3C-SiC, Cᵢ, N↑ − N↓ equivalent to 0 μB at q = +2 and 1 μB at q = +1 by r2SCAN (remark: the carrier changes its orbital on the way; such barriers missed their lab check, and real ones can be far lower) -> electron capture barrier from Marcus theory (initial charge state +2) 0.15 eV, classical barrier to hole trapping by the defect in charge state +1, from configuration-coordinate curves 0.03 eV, Marcus hole-capture barrier, q = +1 0.03 eV